At the r2SCAN level, ordered CaAu<sub>3</sub>Ge<sub>0.5</sub>Si<sub>0.5</sub> in Pmmn, orthorhombic shows an orbital-resolved DOS at E<sub>F</sub> for Ca 3d (eV⁻¹ per Ca atom) of 0.26, an orbital-resolved DOS at E<sub>F</sub> for Au 5d (eV⁻¹ per Au atom) of 0.063, an orbital-resolved DOS at E<sub>F</sub> for Ge 4s (eV⁻¹ per Ge atom) of 0.045, an orbital-resolved DOS at E<sub>F</sub> for Ge 4p (eV⁻¹ per Ge atom) of 0.36 and an orbital-resolved DOS at E<sub>F</sub> for Si 3p (eV⁻¹ per Si atom) of 0.32.
According to r2SCAN, CuTiZnZr in Pma2, orthorhombic has an orbital-resolved DOS at E<sub>F</sub> for Zr 4d (eV⁻¹ per Zr atom) of 0.99, an orbital-resolved DOS at E<sub>F</sub> for Ti 3d (eV⁻¹ per Ti atom) of 0.94, an orbital-resolved DOS at E<sub>F</sub> for Cu 3d (eV⁻¹ per Cu atom) of 0.14 and an orbital-resolved DOS at E<sub>F</sub> for Zn 3d (eV⁻¹ per Zn atom) of 0.016.